Computed values

| Formula | Symmetry | Case | Method | Lowest ω_opt(Γ) (< 0 if imaginary) [cm-1] |
|---|---|---|---|---|
| CSi5 | P-6m2, #187 | uniaxial strain ε = -2% along [1-100] | MEAM (force field) | 71.43 |